Calculated properties

Within PET-OMat-S+D3(BJ) (machine-learned potential), Hg3S2Se (space group P63mc) (+3% biaxial strain in the (0001) plane) is found to have an elastic strain energy of 12.21 meV atom⁻¹ and a ⟨σ_∥⟩ (tension positive) of 2.333 GPa.
ordered GaSb0.25P0.75 (space group P63mc) was studied in DFT-PBEsol, where its polycrystalline shear modulus in the Voigt-Reuss-Hill approximation equals 45.13 GPa, its polycrystalline Young's modulus (Hill) equals 112.5 GPa, its single-crystal elastic constant C11 equals 138.8 GPa, its single-crystal elastic constant C12 equals 46.87 GPa and its single-crystal elastic constant C13 equals 31.66 GPa.
IrNi4Ag (space group P3m1) was studied in HISS, where its DOS within ~0.2 eV of E_F equals 0.316 states/eV per atom, its spin polarization P close to the Fermi level equals -27.09 % and its highest spin moment of any atom equals 1.275 μ_B.
Hf2C (space group P-3m1) (in the Ta2C lattice) was studied in DFT-HSE06, where its bulk modulus B_0 equals 266 GPa.